DFT results

Crystal	Symmetry	System	Functional	Result
AgSbTe	C2/c	-	DFT-r2SCAN	lowest zone-center optical phonon frequency (negative if imaginary) 32.69 cm^-1; lattice thermal conductivity (κxx + κyy + κzz)/3 at 300 K 1.195 W/mK; mean κ_lat of the monoisotopic crystal at T = 300 K 1.199 W/mK
SnPb₂O₄	P1	under biaxial strain of +4.5% in the (001) plane	rVV10	lowest zone-center optical phonon frequency (negative if imaginary) 47.99 cm^-1
YCoAl2	Cmcm	+1.5% uniaxial strain along [100]	PET-OMat-S (machine-learned potential)	lowest zone-center optical phonon frequency (negative if imaginary) 113.9 cm^-1
A15 Mo₃Sn	-	under biaxial strain of +0.8% in the (110) plane	PET-MAD-S 1.6 (machine-learned potential)	lowest zone-center optical phonon frequency (negative if imaginary) 102.4 cm^-1
TiRu₂PtAl₂	Cmmm	-	PET-OMat-S (machine-learned potential)	lowest zone-center optical phonon frequency (negative if imaginary) 114.1 cm^-1
HgAlSBr	P3m1	on the lattice of HgAlSCl	PET-MAD-S 1.6+D3(BJ) (machine-learned potential)	lowest zone-center optical phonon frequency (negative if imaginary) 22.91 cm^-1
YCuOSe	P4/nmm	at 5 GPa	Hartree-Fock	lowest zone-center optical phonon frequency (negative if imaginary) 54.00 cm^-1
Cd2MgS2Te	P3m1	-	DFT-PBEsol	lowest zone-center optical phonon frequency (negative if imaginary) 31.01 cm^-1